- bare TiN(100) vs. amorphous Al$_{2}$O$_{3}$ (7.2 OH nm⁻²), initial uptake of bis(tert-butylimido)bis(dimethylamido)molybdenum after the inhibitor butanal (100 Pa; a layer with a one-molecule gap in each cell wherever it stays), precursor at 10 Pa: transition-state theory on rev-vdW-DF2//r2SCAN+rVV10 (no better than guessing on published processes) (remark: this method missed its lab check on sticking probabilities; first steps on ideal surfaces, not a film's selectivity; one patch of a glass that a learned potential made; the slab has a lower form; this approach missed its lab check on selectivity; uptake on Al2O3 is rough; uptake on TiN(100) is rough) log10 of the uptake rate ratio, TiN(100) versus Al$_{2}$O$_{3}$, 150 °C -33.3